compound & space group & system & method & valence band maximum below the vacuum level [eV] & experiment \\
\hline
rock-salt BaSe & Fm-3m, no. 225 & (110)-oriented surface, 9.4 Å film & HSE06@PBE & 4.6 & BaSe (cubic, Fm-3m): ionisation energy = 4.7 eV (298 K, photoelectric threshold) \\
HgZnS2 & P3m1 & (11-20) surface, 5.9 Å film & HSEsol & 6.6 & - \\
wurtzite LiI & - & (10-10)-oriented surface, 11.9 Å film & PBE+D2 & 6.6 & LiI (Fm-3m): ionisation energy = 7.3 eV (photoemission threshold) \\
PdPtTe$_2$ (palladium platinum telluride) & R3m, no. 160 & (11-20)-oriented surface, 4.0 Å film & PW91 & 5.2 & - \\
ilmenite CdSnO3 & R-3 & (0001) surface, 20.0 Å film & LDA & 6.8 & - \\
In$_2$NAs & R3m, no. 160 & (11-20)-oriented surface, 3.9 Å film & PW91 & 5.2 & - \\
Ga$_2$Al$_3$P$_2$As$_3$ & Imm2, no. 44 & (100)-oriented surface, 8.0 Å film & PBEsol & 5.3 & - \\
In$_2$AlP$_2$As & P3m1, no. 156 & (11-20)-oriented surface, 8.3 Å film & PBE & 5.3 & - \\